DFT results

water attack on cluster-modeled SiO₂ (Si(OH)₂F-OSi(OH)₃) with Si-O bond rupture in aqueous solution, 4 additional explicit water molecules, pure water, associative mechanism by r2SCAN-D4/SMD//B3LYP-D4 (remark: this method missed its lab check) => Gibbs energy of the third intermediate relative to the separated reactants (adduct, 25 °C) 37.5 kJ/mol, Gibbs energy of the fourth transition state relative to the separated reactants (Si-O breaks, 25 °C) 44.3 kJ/mol, Gibbs energy of the product complex relative to the separated reactants (25 °C) 11.2 kJ/mol
attack of HF on SiF₃-OTi(OH)₃ (a cluster representing titanium silicate) that breaks the Si–O bond in water, 3 additional explicit water molecules, 1 M etchant, associative mechanism by ωB97M-V/SMD//B3LYP-D4 (remark: this method missed its lab check; includes the metal's uptake of water; the metal may hold too few waters; forms with a further bridge, which can be much lower, were left out) => Gibbs energy of the third intermediate relative to the separated reactants (adduct, 25 °C) -17.7 kJ/mol, Gibbs energy of the fourth intermediate relative to the separated reactants (adduct, 25 °C) -10.3 kJ/mol, Gibbs energy of the fifth transition state relative to the separated reactants (Si-O breaks, 25 °C) 4.5 kJ/mol, Gibbs energy of the product complex relative to the separated reactants (25 °C) -15.4 kJ/mol
oxidation of the Ga–As bond in the GaAs cluster model Ga(OH)₂(H₂O)-AsH₂ by HO₂⁻ in water, explicit solvation by 3 extra waters, 1 molar etchant, oxidation in more than one elementary step by r2SCAN-D4/SMD//B3LYP-D4 (remark: this method missed its lab check; includes the metal's uptake of water; the metal may hold too few waters) => Gibbs energy of the third intermediate relative to the separated reactants (with the bond whole and a new group other than water on the metal after the oxidant has split, 25 °C) -277.5 kJ/mol, Gibbs energy of the fourth transition state relative to the separated reactants (Ga-As breaks and 2 H transfers, 25 °C) -272.9 kJ/mol
the aqueous cleavage of the Si-O bond of Si(OH)3-OSiH3 (a cluster model of SiO2) by water (helped by H3PO4), 3 further explicit waters, etchant at 1 mol/L, associative path by PBE0-D3(BJ)/SMD//B3LYP-D4 (remark: this method missed its lab check) => Gibbs energy of the third intermediate relative to the separated reactants (adduct, 25 °C) 67.3 kJ/mol
HF₂⁻-induced splitting of TaO(OH)₂-OTaO(OH)₂ (Ta₂O₅ model cluster) at its Ta–O bond under aqueous conditions, 3 additional explicit water molecules, 1 M etchant, pathway in which the metal first binds the incoming group by LC-ωPBE-D3(BJ)/SMD//B3LYP-D4 (remark: this method missed its lab check; includes the metal's uptake of water; the metal may hold too few waters; forms with a further bridge, which can be much lower, were left out) => Gibbs energy of the third intermediate relative to the separated reactants (with the bond whole and a new group other than water on the metal, 25 °C) -156.8 kJ/mol, Gibbs energy of the fourth transition state relative to the separated reactants (2 H transfers, 25 °C) -103.4 kJ/mol, Gibbs energy of the fourth intermediate relative to the separated reactants (with the bond whole and a new group other than water on the metal, 25 °C) -130.3 kJ/mol, Gibbs energy of the fifth transition state relative to the separated reactants (Ta-O breaks, 25 °C) -89.3 kJ/mol, Gibbs energy of the product complex relative to the separated reactants (25 °C) -129.4 kJ/mol
the aqueous cleavage of the Sc-O bond of ScF2(H2O)-OSc(OH)2(H2O) (a cluster model of Sc2O3) by HF2⁻, 3 further explicit waters, etchant at 1 mol/L, a path on which the metal first binds the new group by LC-ωPBE-D3(BJ)/SMD//B3LYP-D4 (remark: this method missed its lab check; includes the metal's uptake of water; the metal may hold too few waters; forms with a further bridge, which can be much lower, were left out) => Gibbs energy of the third intermediate relative to the separated reactants (with the bond whole and a new group other than water on the metal, 25 °C) -103.6 kJ/mol, Gibbs energy of the fourth transition state relative to the separated reactants (Sc-O breaks, 25 °C) -92.1 kJ/mol, Gibbs energy of the product complex relative to the separated reactants (25 °C) -119.0 kJ/mol
reaction of the silicon oxynitride model cluster Si(OSiH₃)(NH₂)₂-NHSiH₃ with H₃PO₄ and H₃O⁺ in water to break the Si–N bond, with 3 extra water molecules treated explicitly, 1 mol L⁻¹ preassembled etchant, via an associative pathway by LC-ωPBE-D3(BJ)/SMD//B3LYP-D4 (remark: this method missed its lab check) => Gibbs energy of the third intermediate relative to the separated reactants (adduct, 25 °C) -73.2 kJ/mol, Gibbs energy of the fourth transition state relative to the separated reactants (Si-O breaks, 25 °C) -45.2 kJ/mol, Gibbs energy of the fourth intermediate relative to the separated reactants (adduct, 25 °C) -69.0 kJ/mol, Gibbs energy of the fifth transition state relative to the separated reactants (H transfer, 25 °C) -69.3 kJ/mol, Gibbs energy of the fifth intermediate relative to the separated reactants (adduct, 25 °C) -70.7 kJ/mol, Gibbs energy of the sixth transition state relative to the separated reactants (Si-O forms, 25 °C) -45.8 kJ/mol
H₂F₃⁻-induced splitting of Si(OH)F₂-OSi(OH)₃ (SiO₂ model cluster) at its Si–O bond under aqueous conditions, 3 additional explicit water molecules, 1 M etchant, associative mechanism by ωB97M-V/SMD//B3LYP-D4 (remark: this method missed its lab check) => Gibbs energy of the third intermediate relative to the separated reactants (adduct, 25 °C) -33.3 kJ/mol, Gibbs energy of the fourth transition state relative to the separated reactants (H transfer, 25 °C) -25.6 kJ/mol, Gibbs energy of the fourth intermediate relative to the separated reactants (adduct, 25 °C) -27.2 kJ/mol, Gibbs energy of the fifth transition state relative to the separated reactants (Si-O breaks and H transfer, 25 °C) -15.6 kJ/mol, Gibbs energy of the product complex relative to the separated reactants (25 °C) -24.8 kJ/mol
aqueous cleavage of the Sn-O bond of Sn(CH3)(OH)2-OSn(OH)2CH3 (a cluster model of a tin-oxo resist) by HF2⁻ with NH4⁺, route starting with metal binding of the new group, in 1 M pre-associated etchant with 3 extra explicit solvent waters by ωB97M-V/C-PCM//B3LYP-D4 (remark: this method missed its lab check; includes the metal's uptake of water; the metal may hold too few waters; forms with a further bridge, which can be much lower, were left out) => Gibbs energy of the third intermediate relative to the separated reactants (with the bond whole and a new group other than water on the metal, 25 °C) -89.1 kJ/mol, Gibbs energy of the fourth transition state relative to the separated reactants (Sn-O breaks, 25 °C) -55.3 kJ/mol, Gibbs energy of the product complex relative to the separated reactants (25 °C) -64.8 kJ/mol